DFT results

1. H2O adsorbed on Ir(111) precovered with 1.9 (MeCp) per nm², 1.61 nm² cell: r2SCAN+rVV10//rev-vdW-DF2 (remark: the same calculation in rev-vdW-DF2 missed its lab check on clean surfaces; the clean surface's cell may differ in width; it binds differently on the clean surface) change in adsorption energy from the clean surface (positive if weaker) 0.19 eV
2. (CH3)3CN-precovered Mo(321) (3.0 (CH3)3CN per nm²) with adsorbed CHOH, A = 1.67 nm²: optB88-vdW//rev-vdW-DF2 (remark: the same calculation in rev-vdW-DF2 missed its lab check on clean surfaces; the layer rearranges into a lower form than its reference; the search may have missed a lower arrangement of the layer; the clean surface's cell may differ in width) change in adsorption energy from the clean surface (positive if weaker) 0.30 eV